Calculated properties

Compound, Case, Method, Remark, Result
"β-Si3N4(0001) with 6.0 OH and 6.0 NH per nm², carrying the product of Ru(dmbd)(CO)3 → Ru(dmbd)(CO)2* + CO", "reaction Ru(dmbd)(CO)2* + H2 → RuH(CO)2(dmbd·H)*, 1.50 nm² surface unit cell, gas-phase pressure of 10 Pa", transition-state theory on r²SCAN+rVV10, "not checked against measurements; a lower path may exist; the product can fall back, so it assumes a further step that takes 1 s; the saddle may be that of another motion; the slab has a lower form", "base-10 logarithm of the per-site net rate in s⁻¹ at 150 °C, assuming no competing reactions -5.1; base-10 logarithm of the per-site net rate in s⁻¹ at 250 °C, assuming no competing reactions -6.0; base-10 logarithm of the per-site net rate in s⁻¹ at 350 °C, assuming no competing reactions -6.7; base-10 logarithm of the per-site net rate in s⁻¹ at 450 °C, assuming no competing reactions -7.2"
non-crystalline HfO2 with 6.7 surface OH groups per square nanometer, "reaction [C4H9O3P]H* + HfI4 → [C4H9O3P]HfI3* + HI at a full inhibitor layer of butylphosphonic acid (bound by BuPO3H2 + OH* → PC4H10O3* + H2O; 3.3 per nm²), less one molecule per cell,, 1.19 nm² surface unit cell, gas-phase pressure of 10 Pa", transition-state theory on optB88-vdW//r²SCAN+rVV10, not checked against measurements; one patch of a glass that a learned potential made; with estimated vibrations, "base-10 logarithm of the per-site net rate in s⁻¹ at 150 °C, assuming no competing reactions 2.6; base-10 logarithm of the per-site net rate in s⁻¹ at 250 °C, assuming no competing reactions 3.9; base-10 logarithm of the per-site net rate in s⁻¹ at 350 °C, assuming no competing reactions 3.7"
clean TiN(100), "reaction MoF6 → MoF6* (between the inhibitors) at a full inhibitor layer of aniline (bound by aniline → C6H6N* + ½ H2; 4.5 per nm²), 1.78 nm² surface unit cell, gas-phase pressure of 10 Pa", transition-state theory on optB88-vdW//r²SCAN+rVV10, "not checked against measurements; from a constrained structure, not a true saddle; the adsorbed precursor is ionized, so this holds only at about one per cell; the top may be a constrained point on the way into the layer; with estimated vibrations", "base-10 logarithm of the per-site net rate in s⁻¹ at 250 °C, assuming no competing reactions -4.6; base-10 logarithm of the per-site net rate in s⁻¹ at 400 °C, assuming no competing reactions -3.4; base-10 logarithm of the per-site net rate in s⁻¹ at 550 °C, assuming no competing reactions -3.3"
non-crystalline Al2O3 with 7.2 surface OH groups per square nanometer, "reaction O-H* + Mo(MeCp)(CO)2(NO) → O-Mo(CO)2(NO)* + MeCpH (Mo(MeCp)(CO)2(NO) = dicarbonyl(methylcyclopentadienyl)(nitrosyl)molybdenum) at a full inhibitor layer of (dimethylamino)trimethylsilane (bound by SiMe3(NMe2) + H* → SiC3H9* + C2H7N; 2.7 per nm²), less one molecule per cell,, 1.11 nm² surface unit cell, gas-phase pressure of 10 Pa", transition-state theory on rev-vdW-DF2//r²SCAN+rVV10, not checked against measurements; an unconfirmed saddle; one patch of a glass that a learned potential made; the slab has a lower form; with estimated vibrations, "base-10 logarithm of the per-site net rate in s⁻¹ at 150 °C, assuming no competing reactions -13.4; base-10 logarithm of the per-site net rate in s⁻¹ at 250 °C, assuming no competing reactions -11.3; base-10 logarithm of the per-site net rate in s⁻¹ at 350 °C, assuming no competing reactions -9.8"
pristine W(110), "reaction HfCp(NMe2)3 → Hf(NMe2)3* + C5H5* (HfCp(NMe2)3 = (cyclopentadienyl)tris(dimethylamido)hafnium), 1.13 nm² surface unit cell, gas-phase pressure of 10 Pa", transition-state theory on rev-vdW-DF2//r²SCAN+rVV10, "this method missed its lab check on sticking probabilities; a higher saddle may lie on the way; crowded by its periodic images; the adsorbed molecule has a nearly broken bond; the product can fall back, so it assumes a further step that takes 1 s; the saddle may be that of another motion; with estimated vibrations", "base-10 logarithm of the per-site net rate in s⁻¹ at 150 °C, assuming no competing reactions -6.1; base-10 logarithm of the per-site net rate in s⁻¹ at 250 °C, assuming no competing reactions -5.3; base-10 logarithm of the per-site net rate in s⁻¹ at 350 °C, assuming no competing reactions -4.8; base-10 logarithm of the per-site net rate in s⁻¹ at 450 °C, assuming no competing reactions -4.5"
non-crystalline SiO2 with 4.1 surface OH groups per square nanometer, "reaction [C2H3O2]* + Ru(C6H6)(chd) → [C2H3O2]Ru(C6H6)* + chd (Ru(C6H6)(chd) = (benzene)(1,3-cyclohexadiene)ruthenium) at a full inhibitor layer of acetic acid (bound by AcOH + OH* → C2H3O2* + H2O; 3.4 per nm²), 1.45 nm² surface unit cell, gas-phase pressure of 10 Pa", transition-state theory on rev-vdW-DF2//r²SCAN+rVV10, "not checked against measurements; from a constrained structure, not a true saddle; one patch of a glass that a learned potential made; the products lie above the transition state; the slab has a lower form; with estimated vibrations", "base-10 logarithm of the per-site net rate in s⁻¹ at 150 °C, assuming no competing reactions -29.8; base-10 logarithm of the per-site net rate in s⁻¹ at 250 °C, assuming no competing reactions -24.4; base-10 logarithm of the per-site net rate in s⁻¹ at 350 °C, assuming no competing reactions -20.7"
pristine Ru(0001), "reaction [C6H15O3Si]* + Ru(EtCp)(dmpd) → dmpd* + [C6H15O3Si]Ru(EtCp)* (Ru(EtCp)(dmpd) = (2,4-dimethylpentadienyl)(ethylcyclopentadienyl)ruthenium) at a full inhibitor layer of trimethoxy(propyl)silane (bound by Si(nPr)(OMe)3 → SiC6H15O3* + ½ H2; 1.9 per nm²), 1.57 nm² surface unit cell, gas-phase pressure of 10 Pa", transition-state theory on rev-vdW-DF2//r²SCAN+rVV10, "not checked against measurements; from a constrained structure, not a true saddle; the final products' energy is unknown; with estimated vibrations", "base-10 logarithm of the per-site net rate in s⁻¹ at 150 °C, assuming no competing reactions -43.1; base-10 logarithm of the per-site net rate in s⁻¹ at 250 °C, assuming no competing reactions -35.1; base-10 logarithm of the per-site net rate in s⁻¹ at 350 °C, assuming no competing reactions -29.6"